First-principles data

CaSc2Te4 (P2/m), holes / HSE06 + SOC / S at carrier concentration 1e+18 cm⁻³ and T = 300 K: 334 μV/K / S at carrier concentration 1e+19 cm⁻³ and T = 300 K: 155 μV/K / S at carrier concentration 1e+20 cm⁻³ and T = 300 K: 56 μV/K